{"formula": "BaSrVO4", "sg": "Cmcm", "xc": "r2SCAN+U", "mass per unit volume [g/cc]": 5.63, "signed distance to the hull of all other phases (positive above) [meV per atom]": 33}
{"formula": "Co2O2(SO4)·3H2O", "sg": "C2/c", "xc": "r2SCAN+rVV10", "magnetic moment per atom [Bohr magnetons per atom]": 0.00}
{"formula": "AcScSb", "sg": "I4/mmm", "xc": "r2SCAN+rVV10", "volume [Å3/atom]": 30.7}
{"formula": "KSbO2", "sg": "C2/c", "xc": "HSE06", "theoretical Eg (direct) [eV]": 2.93}